Simulation summary

- the gas-phase reaction Si(iPr)(NMe2)3 → SiH(NMe2)3 + propene: transition-state theory on PBE0-D3(BJ) (remark: not checked against measurements) lg(k∞/s⁻¹) at T = 200 °C -25.6, lg(k∞/s⁻¹) at T = 300 °C -18.9, lg(k∞/s⁻¹) at T = 400 °C -14.2
- gas-phase reaction ReCp(CO)2(CNMe) → ReCp(CO)2 + CNMe, CNMe: methyl isocyanide: ωB97M-V//PBE0-D3(BJ) (remark: not checked against measurements) bond dissociation energy at 298 K (as an enthalpy) 272.7 kJ mol⁻¹, ΔG (298 K, 1 bar) 231 kJ mol⁻¹, ΔG (500 K, 1 bar) 200 kJ mol⁻¹, ΔG (700 K, 1 bar) 168 kJ mol⁻¹
- H at an interstitial site near the interface between HfO₂/SiO₂ and strained Si₀.₇₅Ge₀.₂₅(001) (in-plane lattice parameter of Si), 0.4 Å into Si₀.₇₅Ge₀.₂₅ from its (001) underside (interface 4, with SiO₂), Si coordination 2 at defect charge +1 and 1 at defect charge -1: HSE06 (remark: one site in one model) total spin magnetization in charge state 0 1 μB, nearest-neighbour distance of the H atom (H–Si), q = 0 1.488 Å, partial charge of the hydrogen atom from intrinsic atomic orbitals, charge state 0 -0.15 e, largest atomic Hirshfeld spin population, on Si, charge state 0 0.45 μB
- reaction Ti(N(CH3)2)2Cl2* + Al(N(CH3)2)2* → Al(N(CH3)2)2Cl* + Ti(N(CH3)2)2Cl* on Al-terminated γ-TiAl(110): harmonic transition-state theory on rev-vdW-DF2 (remark: this method missed its lab check on barriers; close to its periodic image, so may depend on the cell's size) log10 of the reverse rate coefficient in s⁻¹ per surface site at 300 °C, for unit coverages of the reacting species 7.0
- LuNiAl₄ (space group Cmcm), r2SCAN-relaxed structure, a < c < b: r2SCAN + spin-orbit coupling + Boltzmann transport with a constant mean free path (remark: the same calculation in r2SCAN missed its lab check; so anisotropic that a polycrystal's value can lie far from the mean) Hall carrier density at 295 K from the absolute value of the average Hall coefficient 2.80 ×10²² cm⁻³, μ_H(295 K) per nm of mean free path 1.34 cm²/Vs
- a-Ta₂O₅ slab with 4.7 surface OH per nm², reaction [C2H5O]* + Hf(NMe2)4 → NMe2* + [C2H5O]Hf(NMe2)3 (Hf(NMe2)4 = tetrakis(dimethylamido)hafnium) at a full inhibitor layer of ethanol (bound by EtOH + OH* → C2H5O* + H2O; 4.7 per nm²), supercell area 1.27 nm², p_gas = 10 Pa: transition-state theory on rev-vdW-DF2//r2SCAN+rVV10 (remark: not checked against measurements; from a constrained structure, not a true saddle; one patch of a glass that a learned potential made; the products lie above the transition state; the slab has a lower form; with estimated vibrations) Arrhenius activation energy referenced to the adsorbed state at 250 °C 0.89 eV, log10(k/s⁻¹) from the adsorbed state at 250 °C 4.5, log10 of the probability of reaction per gas-surface collision at 250 °C -12.4
- intermediate minimum on the potential energy surface for the gas-phase ligand exchange ZnCl₂ + Al(C₂H₅)₃ → Zn(C₂H₅)Cl + Al(C₂H₅)₂Cl, S = 0, new bonds formed and old bonds not yet broken: r2SCAN-D4//ωB97X-D3(BJ) (remark: not checked against measurements) H(298 K) − ΣH(free reactants, 298 K) -113.7 kJ mol⁻¹
- aqueous [Mn(O2)(H2O)4]⁺, distorted octahedral, quintet, ligand bound by 2 O; ligand, in any protonation state: peroxide: ωB97M-V/SMD//B3LYP-D4 with no outer waters (remark: spin-contaminated) Mn-O(ligand) bond order (Wiberg) 0.55, minimum Mn–water Wiberg bond order 0.14, maximum manganese–water bond order (Wiberg) 0.19
- ring-opening step cyclo[C(CHC)CHCHCHCH]* -> CHCHC(CHC)CHCH* on the Ni(111) surface: harmonic transition-state theory on optB88-vdW//rev-vdW-DF2 (remark: the same calculation in rev-vdW-DF2 missed its lab check on barriers) lg(k_fwd/s⁻¹) at 200 °C 2.3, lg(k_fwd/s⁻¹) at 300 °C 4.2, lg(k_fwd/s⁻¹) at 400 °C 5.5, log10(k_rev/s⁻¹) at 300 °C 10.7
- P solute at the Σ7(213̄0)[0001] STGB in hcp Ru, A = 0.61 nm² per solute: r²SCAN (remark: not checked against measurements; the host has moments that may be an artifact) ΔE_seg,FS from substitutional bulk Ru, minimum-energy site on either fracture surface, negative if bound -3.25 eV
- Si(110) whose outermost Si atoms each hold one H, reaction Si-H* + HfCl4 → Si-HfCl3* + HCl (ligand exchange on a hydrogen-ended surface), A = 1.25 nm² per surface cell: r2SCAN+rVV10 (remark: not checked against measurements) E_a (relative to the adsorbed state) 2.10 eV, transition-state energy relative to the separated reactants 1.73 eV, E_a,rev (from adsorbed products) 0.32 eV, overall energy barrier including desorption (largest rise from any state to a later one) 2.10 eV
- amorphous Ga₂O₃, Ga atom (bonded to 4 O; 3.44 Å from the defect) at an O vacancy holding one H (charge -1; as H on metal; the missing O was bonded to 3 Ga; nearest metals Ga at 1.6 Å, Ga at 1.9 Å, Ga at 2.4 Å, Ga at 3.2 Å and Ga at 3.5 Å): r²SCAN (remark: such values missed their lab check; a learned potential made the glass; metals trap two of the electrons, and in HSE06 such forms are almost never as stable as charge +1) ⁷¹Ga C_Q 19.4 MHz, electric-field-gradient (EFG) asymmetry η 0.09